Calculated properties

According to r2SCAN molecular dynamics, the recoil ejection of O from the surface of α-quartz SiO2(0001) with 9.7 geminal silanols per nm² (kick along the outward normal to the O atom, which has 2 O-Si bonds to the surface and lies 1.51 Å below the highest atom, 1.44 nm² cell at 0 K, one trajectory after a recoil of 12.93 eV) has a rise of the O (at 4.45 fs) of 0.54 Å, a rise of the O (at 9.51 fs) of 1.06 Å, a rise of the O (at 15.72 fs) of 1.58 Å, a rise of the O (at 22.21 fs) of 2.01 Å, a rise of the O (at 31.15 fs) of 2.51 Å and a rise of the O (at 43.15 fs) of 3.04 Å.